compound, symmetry, theory, result
Pt-In-Ga compound PtInGa4, "P21/m, #11", r²SCAN, imaginary dielectric function ε2 (interband only) at 0.5 eV 86; imaginary dielectric function ε2 (interband only) at 0.75 eV 81; imaginary dielectric function ε2 (interband only) at 1 eV 74; imaginary dielectric function ε2 (interband only) at 1.25 eV 61; imaginary dielectric function ε2 (interband only) at 1.5 eV 48; imaginary dielectric function ε2 (interband only) at 2 eV 30
Sc-Ru-Ga compound ScRu2Ga, "P4/mmm, #123", r²SCAN, imaginary dielectric function ε2 (interband only) at 0.5 eV 49; imaginary dielectric function ε2 (interband only) at 0.75 eV 18; imaginary dielectric function ε2 (interband only) at 1 eV 11; imaginary dielectric function ε2 (interband only) at 1.25 eV 10; imaginary dielectric function ε2 (interband only) at 1.5 eV 11; imaginary dielectric function ε2 (interband only) at 2 eV 12
La3CoSb (lanthanum cobalt antimonide), "Pm-3m, #221", r²SCAN+rVV10, imaginary dielectric function ε2 (interband only) at 3 eV 16; imaginary dielectric function ε2 (interband only) at 5 eV 8.6
Mg-Ag-Bi compound Mg4Ag3Bi, "R-3m, #166", r²SCAN, imaginary dielectric function ε2 (interband only) at 0.5 eV 44; imaginary dielectric function ε2 (interband only) at 0.75 eV 47; imaginary dielectric function ε2 (interband only) at 1 eV 39; imaginary dielectric function ε2 (interband only) at 1.25 eV 38; imaginary dielectric function ε2 (interband only) at 1.5 eV 27; imaginary dielectric function ε2 (interband only) at 2 eV 22
Hf-Ru-Sn compound Hf5Ru6Sn, "Immm, #71", r²SCAN, imaginary dielectric function ε2 (interband only) at 0.5 eV 21; imaginary dielectric function ε2 (interband only) at 0.75 eV 22; imaginary dielectric function ε2 (interband only) at 1 eV 24; imaginary dielectric function ε2 (interband only) at 1.25 eV 31; imaginary dielectric function ε2 (interband only) at 1.5 eV 30; imaginary dielectric function ε2 (interband only) at 2 eV 20
Y4RhZn3, P4/mmm, r²SCAN, imaginary dielectric function ε2 (interband only) at 3 eV 12; imaginary dielectric function ε2 (interband only) at 5 eV 7.5
Sc-Pt compound Sc5Pt3, "P63/mcm, #193", r²SCAN, imaginary dielectric function ε2 (interband only) at 0.5 eV 84; imaginary dielectric function ε2 (interband only) at 0.75 eV 60; imaginary dielectric function ε2 (interband only) at 1 eV 33; imaginary dielectric function ε2 (interband only) at 1.25 eV 27; imaginary dielectric function ε2 (interband only) at 1.5 eV 32; imaginary dielectric function ε2 (interband only) at 2 eV 18
La2RhIrGe2 (lanthanum rhodium iridium germanide), "Pmc21, #26", r²SCAN, imaginary dielectric function ε2 (interband only) at 0.5 eV 59; imaginary dielectric function ε2 (interband only) at 0.75 eV 59; imaginary dielectric function ε2 (interband only) at 1 eV 48; imaginary dielectric function ε2 (interband only) at 1.25 eV 26; imaginary dielectric function ε2 (interband only) at 1.5 eV 15; imaginary dielectric function ε2 (interband only) at 2 eV 14
Nb-Co-Ga compound Nb2Co3Ga, "P63/mmc, #194", r²SCAN, imaginary dielectric function ε2 (interband only) at 0.5 eV 88; imaginary dielectric function ε2 (interband only) at 0.75 eV 50; imaginary dielectric function ε2 (interband only) at 1 eV 45; imaginary dielectric function ε2 (interband only) at 1.25 eV 44; imaginary dielectric function ε2 (interband only) at 1.5 eV 36; imaginary dielectric function ε2 (interband only) at 2 eV 27
Ag-Zn-Al compound Ag3ZnAl2, "Imma, #74", r²SCAN, imaginary dielectric function ε2 (interband only) at 3 eV 9.7; imaginary dielectric function ε2 (interband only) at 5 eV 2.9
PtSnSb (platinum tin antimonide), "P21/c, #14", r²SCAN, imaginary dielectric function ε2 (interband only) at 0.5 eV 33; imaginary dielectric function ε2 (interband only) at 0.75 eV 14; imaginary dielectric function ε2 (interband only) at 1 eV 9.2; imaginary dielectric function ε2 (interband only) at 1.25 eV 11; imaginary dielectric function ε2 (interband only) at 1.5 eV 17; imaginary dielectric function ε2 (interband only) at 2 eV 20
Y5Ge2B8, "P4/mbm, #127", r²SCAN, imaginary dielectric function ε2 (interband only) at 3 eV 11; imaginary dielectric function ε2 (interband only) at 5 eV 8.9
SrAg2Si2 (strontium silver silicide), "I4/mmm, #139", r²SCAN, imaginary dielectric function ε2 (interband only) at 0.5 eV 15; imaginary dielectric function ε2 (interband only) at 0.75 eV 14; imaginary dielectric function ε2 (interband only) at 1 eV 16; imaginary dielectric function ε2 (interband only) at 1.25 eV 11; imaginary dielectric function ε2 (interband only) at 1.5 eV 9.1; imaginary dielectric function ε2 (interband only) at 2 eV 6.5
NiTi2S4 (nickel titanium sulfide), "Fd-3m, #227", r²SCAN, imaginary dielectric function ε2 (interband only) at 3 eV 5.1; imaginary dielectric function ε2 (interband only) at 5 eV 5.2
Zr-Ir-In compound Zr4Ir2In5, "P2/m, #10", r²SCAN, imaginary dielectric function ε2 (interband only) at 3 eV 15; imaginary dielectric function ε2 (interband only) at 5 eV 12
La2Ta3Si4, P21/c, r²SCAN, imaginary dielectric function ε2 (interband only) at 0.5 eV 44; imaginary dielectric function ε2 (interband only) at 0.75 eV 40; imaginary dielectric function ε2 (interband only) at 1 eV 34; imaginary dielectric function ε2 (interband only) at 1.25 eV 27; imaginary dielectric function ε2 (interband only) at 1.5 eV 25; imaginary dielectric function ε2 (interband only) at 2 eV 19